DFT results

r²SCAN+rVV10 run on PbSc4AsTe2 (P2/m, no. 10) finished: electronic DOS in a window of about ±0.2 eV centered on the Fermi energy = 0.363 states/eV per atom
HLE17 run on GaSiO3 (P-31m, no. 162), +0.75% shear strain between [1-100] and [0001] finished: electron effective mass = 0.42 m0
r²SCAN run on SnLi8GeO8 (Amm2, no. 38), +1.5% shear strain between [010] and [001] finished: electron effective mass = 0.61 m0
r²SCAN run on Ni3Pd2GeSi3 (Amm2, no. 38), +1.2% shear strain between [010] and [100] finished: strain energy Es = 0.356 meV atom⁻¹, shear stress = 0.707 GPa